Computed values

Crystal	Symmetry	Functional	Result
CrHo2O2S4	P21/c, monoclinic	r2SCAN+rVV10	ΔHf -2.17 eV/atom
intermetallic Zr2WRe3	P63/mmc, hexagonal	PBEsol	compression modulus 258 GPa